Task: estimate the DFT-r2SCAN result for LaCo2Ir2B4 (P-4).
Answer: B_0 217 GPa

Task: estimate the r2SCAN+rVV10 result for Cr2ZrSe5 (C2/m).
Answer: mass density 5.64 g cm⁻³ and atomisation energy per atom 4.45 eV/atom